We ran HSE06 hybrid DFT on CoIn2Cu (P4/mmm) (remark: not the ground state; doubtful: it relaxed to a cell whose proportions differ from the given one's by over 8%) and found that its volume is 17.5 Å³/atom. When CuPbBi (F-43m) is calculated with PET-OMat-S (machine-learned potential), the lowest optical phonon at the zone centre (negative if imaginary) is 62.47 cm⁻¹. We ran r2SCAN meta-GGA on LiNbO3-type ZnTiO3 (R3c) (-4.5% uniaxial strain along [0001]) and found that its static dielectric constant is 39.5. As measured, unstrained ZnTiO3 (R-3) has a static permittivity of 20 (at 1 MHz). We ran DFT (PBEsol) on Al2B3N5 (R3m) (-1.5% biaxial strain in the (0001) plane) and found that its calculated band gap is 2.30 eV.